Simulation summary

Crystal & Case & Theory & d_min(Ir-C) to the leaving ligand in the reactant [angstrom] & Maximum Ir-C distance to the leaving ligand in the reactant [angstrom] & Total Wiberg-Mayer bond order to the leaving ligand & sum of Bader atomic charges over the leaving ligand in the reactant [e] & Vertical electronic dissociation energy (unrelaxed fragments) [kJ mol⁻¹] \\
\hline
gas-phase reaction IrCp(cod) → IrCp + cod & cod: 1,5-cyclooctadiene & PBE0-D3(BJ) & 2.091 & 2.105 & 2.29 & -0.32 & 712 \\